{"compound": "Cd2HgMnS4", "space_group": "R3m", "method": "BLYP", "remark": "not the ground state", "maximum local spin moment [μ_B]": 4.534}
{"compound": "Co7Al2", "space_group": "P-3m1", "method": "EAM (force field)", "bulk elastic modulus [GPa]": 179}
{"compound": "YCuGa2Al4", "space_group": "P4/mmm", "method": "DFT (PBEsol)", "lowest zone-centre optic mode frequency (negative when imaginary) [cm⁻¹]": 58.51, "e-ph resistivity at 300 K (I ∥ ab) [uOhm cm]": 27.39, "e-ph resistivity at 300 K (I ∥ c) [uOhm cm]": 37.88, "electron-phonon mass enhancement parameter λ": 0.534, "electron mean free path at 300 K [nm]": 7.309}
{"compound": "RbScO2", "space_group": "P6_3/mmc", "system": "-2% uniaxial strain along [1-100]", "method": "r2SCAN meta-GGA", "remark": "without LO-TO splitting", "ω_max(Γ) [cm⁻¹]": 610}
{"compound": "Mg2Si2P3Bi", "space_group": "C2", "method": "DD-RSH-CAM", "theoretical bandgap [eV]": 1.41}
{"compound": "YGeNO2", "space_group": "Imma", "method": "HSE06 hybrid DFT", "theoretical bandgap [eV]": 2.88}
{"compound": "Ti5Ir", "space_group": "P4/mmm", "method": "HSE06 hybrid DFT", "lowest zone-centre optic mode frequency (negative when imaginary) [cm⁻¹]": 113.2}
{"compound": "Mg2PtAuSb2", "space_group": "P-4m2", "method": "HSE06 hybrid DFT", "remark": "doubtful: it includes the strain energy of another functional's geometry", "MgPtSb–MgAuSb mixing energy (F-43m endmembers as reference) [meV per atom]": -27.65}